DFT results

## LaAuGa5 (P4/mmm), neutral Au vacancy, 28-atom cell
r2SCAN results
average DOS within approximately ±0.4 eV of the Fermi level: 0.407 states/eV per atom